Pt2Co3Rh5Ni6 in Fmm2 / r²SCAN+rVV10 (remark: doubtful: it includes the strain energy of another functional's geometry) / alloy formation enthalpy from the Pmm2 parent compounds PtCo4Ni3 and PtRh4Ni3: -1.415 meV/atom
PtCoRh3Ni3 in Pmm2 / SevenNet-0 (machine-learned potential) / alloy formation enthalpy from the Pmm2 parent compounds PtCo4Ni3 and PtRh4Ni3: -8.149 meV/atom